Calculated properties

r2SCAN run on lanthanum tantalum oxide LaTa3O6 [P6322, No. 182] finished: magnetic moment per atom = 0.00 Bohr magnetons per atom
r2SCAN run on Te2Se [P21212] finished: magnetic moment per atom = 0.00 Bohr magnetons per atom
r2SCAN run on AcCu2Al3 [P6/mmm] finished: magnetic moment per atom = 0.00 Bohr magnetons per atom
r2SCAN run on Pd6PH2 [Cmcm] finished: magnetic moment per atom = 0.00 Bohr magnetons per atom